Calculated properties

r2SCAN (VASP) run on silicon (Fd-3m, no. 227), Sb substituting for Si at an intrinsic stacking fault (ISF) on (111), 0 charge state, its own carrier present, heavy-doping regime finished: Bader charge of Sb (on the site nearest the fault plane) = -0.4 e, shortest Sb-Si distance (on the site nearest the fault plane) = 2.565 Å, displacement of Sb off its site (on the site nearest the fault plane) = 0.00 Å, Bader charge of Sb (far from the fault) = -0.4 e, shortest Sb-Si distance (far from the fault) = 2.562 Å, displacement of Sb off its site (far from the fault) = 0.00 Å
rev-vdW-DF2 run on Sb adatom on a free-standing 1H-TaS2 monolayer with a V_S2 column vacancy (top and bottom S of the same column missing), at its adsorption site finished: Bader charge of Sb = 0.12 e, Hirshfeld moment of Sb = 0.00 μB, net spin moment = 0 μB, shortest Sb-Ta distance = 2.96 Å
r2SCAN+rVV10 run on one Sb atom on free-standing monolayer h-BN with a 21.8° tilt boundary of pentagons and heptagons, with B-B bonds, where it lands from above finished: Bader charge of Sb = 0.10 e, Hirshfeld moment of Sb = 0.86 μB, net spin moment = 1 μB, shortest Sb-B distance = 2.27 Å
r2SCAN (VASP) run on boron arsenide (F-43m, no. 216), Sb substituting for As at the (111) coherent twin boundary, rotational twin, charge state 0 finished: Bader charge of Sb (on the site nearest the fault plane) = 0.5 e, shortest Sb-B distance (on the site nearest the fault plane) = 2.205 Å, displacement of Sb off its site (on the site nearest the fault plane) = 0.01 Å, Bader charge of Sb (far from the fault) = 0.5 e, shortest Sb-B distance (far from the fault) = 2.203 Å, displacement of Sb off its site (far from the fault) = 0.00 Å